Simulation summary

r2SCAN+rVV10 gives the reaction Ti-O + NH3 → Ti-NH2 + H-O of one molecule with one Ti-O bond in non-crystalline TiSi2O6 (at one 1.82 Å bond picked for a low transition state, with the attacked Ti bonded to 6 O, and the leaving O to 1 Si and 1 Ti at an angle of 140° to the bond, at the transition state) (remark: a learned potential made the glass; other bonds change too; the attacked bond doesn't fully break) a ν_imag (rest of the glass frozen) of 440 1/cm, a distance between the attacked Ti and the leaving O of 2.05 Å, a Ti–N distance (attacked atom to the molecule's N) of 2.28 Å, a separation of the migrating hydrogen from the molecule-derived nitrogen of 1.51 Å and a separation between the departing oxygen and the hydrogen being transferred of 1.08 Å.
r2SCAN+rVV10 gives the reaction Si-O + NH3 → Si-NH2 + H-O of one molecule with one Si-O bond in amorphous SiOₓ with x = 1.5 (modelled as Si44O66) (at one 1.62 Å bond picked as typical, with the attacked Si bonded to 3 O and 1 Si, and the leaving O to 2 Si at an angle of 150° to the bond, at the transition state) (remark: the glass is a bond-switching model) a ν_imag (rest of the glass frozen) of 257 1/cm, a distance between the attacked Si and the leaving O of 2.29 Å, a Si–N distance (attacked atom to the molecule's N) of 1.80 Å, a separation of the migrating hydrogen from the molecule-derived nitrogen of 1.48 Å and a separation between the departing oxygen and the hydrogen being transferred of 1.08 Å.